Sc3O2N (P-3m1) by r2SCAN meta-GGA → shear modulus 135 GPa, Young's modulus 329 GPa
SnGeO3 (R-3) by HSE06, with r2SCAN's spin-orbit correction → calculated band gap in the photodiode 2.59 eV
Ca7Pb6La2Ge6Si3O34 (P-6) by r2SCAN meta-GGA → density 5.34 g/cm³, energy above competing phases 20 meV/atom, cohesive energy 5.47 eV/atom
Au3NbTe4 (P-43m), temperature: 900, bands: hse06, carriers: electrons, doping: 19 by strained cells' stresses (r2SCAN+rVV10) → longitudinal modulus, as AMSET was given it 58 GPa
Rb4Hg3Zn3Ge2Se12 (C2/c), temperature: 300 by r2SCAN meta-GGA → lattice thermal conductivity along c at 300 K by the Boltzmann equation in r2SCAN 0.25 W/(m K)
ordered Hf0.5Zr0.5O2 (P-1) by HSE06 hybrid DFT → calculated least direct gap 5.44 eV
RbNiO2 (C2/m) by r2SCAN+U → calculated least direct gap 1.97 eV, calculated band gap with spin-orbit coupling 1.96 eV
WBO3 (R-3c), temperature: 300 by r2SCAN+U → share of the heat-carrying phonons' scattering that is by four-phonon collisions at 300 K by the Boltzmann equation in r2SCAN+U 3.0 %, free path beyond which half of the heat is carried at 300 K by the Boltzmann equation in r2SCAN+U 93.9 nm
CaAlAsO4 (Ccc2) by r2SCAN meta-GGA → electronic permittivity by r2SCAN 3.15
SrBi2Ti2Nb2O12 (P-4m2) by r2SCAN meta-GGA → calculated band gap 0.00 eV
YCo4Sn3Sb9 (R3) by HSE06 hybrid DFT → calculated band gap 0.23 eV
PbPtS (P213) by r2SCAN meta-GGA → volume 20.5 Å³ per atom
Ti4ReN2 (I4/mmm), spin-orbit: if heavy by Eliashberg theory (on r2SCAN's linear response, with PBEsol's spin-orbit correction) → superconducting temperature by isotropic Eliashberg theory 0.1 K, superconducting temperature by anisotropic Eliashberg theory in r2SCAN, with any correction for spin-orbit coupling 5.4 K, electron-phonon coupling λ 0.34, logarithmic mean energy of the phonons that couple in r2SCAN, with any correction for spin-orbit coupling 31.2 meV, Sommerfeld coefficient γ in r2SCAN, with any correction for spin-orbit coupling 7.81 mJ/(mol K²), London penetration depth without defects in r2SCAN, with any correction for spin-orbit coupling 58 nm
BaZrTe3 (Pnma), temperature: 600, bands: hse06, carriers: electrons, doping: 19 by phonons at Γ and the response to a field (r2SCAN+rVV10) → static permittivity, as AMSET was given it 90.9, polar phonon's effective energy 18 meV
delafossite CuGaO2, temperature: 600, bands: hse06, doping: 21 by Boltzmann transport at a constant relaxation time (r2SCAN's bands fitted to HSE06's, with spin-orbit coupling) → peak power factor with holes at 600 K for 10 fs 87.1 μW/(cm K²), peak power factor with holes at 600 K for 10 fs along the best axis 118.0 μW/(cm K²), ratio of the best axis's peak power factor with holes at 600 K to the worst axis's at that doping 4.6
ordered InAs0.2P0.8 (I-4) by G0W0 with spin-orbit coupling → calculated band gap 1.19 eV
PbZr4S7 (R-3m) by r2SCAN+rVV10 → shear modulus 18 GPa, Young's modulus 49 GPa
BeAl2SiP4(211) slab (I-4) by r2SCAN meta-GGA → surface energy 1.21 J/m²
Al7Sb9 (F-43m) by r2SCAN+rVV10 → bulk modulus 47 GPa
Y3AgCuAuTe6 (P3m1) by HSE06 hybrid DFT → magnetic moment 0.00 μB per atom
PmMgGe (I4/mmm) by r2SCAN meta-GGA → volume 23.5 Å³ per atom
K2US4 (I4/mmm) by r2SCAN meta-GGA → shear modulus 14 GPa, Young's modulus 38 GPa
Hf(CN2)2 (Pbcn) by r2SCAN, averaged at 300 K, over all directions → mean hole mass 1.27 mₑ
ordered NiIn0.5Ga0.5 (Pmm2), NM calculation by r2SCAN meta-GGA → density 8.16 g/cm³, cohesive energy 3.92 eV/atom, states at Fermi level 0.441 per eV per atom